Computed values

crystal & space group & method & remark & formation energy referenced to the R-3c phases of In2O3 and Al2O3 [meV atom⁻¹] \\
\hline
AlInO3 & No. 161 & HSE & doubtful: it includes the strain energy of another functional's geometry & 55.03 \\